Computed values

When V_N near the interfaces of Si$_3$N$_4$ on polar-terminated GaN (1.2 Å into the amorphous Si3N4 from interface 1, the Ga face, (0001), of GaN against Si3N4, total charge +1, reaction: the N vacancy + H2 → 2 H on its cations) is calculated with r2SCAN meta-GGA (remark: one path at one site in one model; not checked against measurements), the activation barrier in the forward direction is 0.54 eV, the E$_a$,rev is 2.34 eV and the total-energy change from initial to final state is -1.80 eV.
When the band of the bend of CH bonded to two C (mixed with the C-C stretch of CH bonded to two C; bend of OH bonded to two Al and Hf; the 2nd highest in wavenumber of 7 such; one mode per cell) at the reacting site after the step O-H* + Hf(MeCp)2Me(OMe) → O-Hf(MeCp)2(OMe)* + CH4 on surface-hydroxylated α-Al$_2$O$_3$(0001) with bridge-bonded OH at an areal density of 15.3 nm⁻² (1.4 nm² per periodic cell) is calculated with rev-vdW-DF2 (remark: not checked against measurements; the product may have lower forms), the I$_{IR}$ per cell (E ⊥ surface) is 17 km/mol.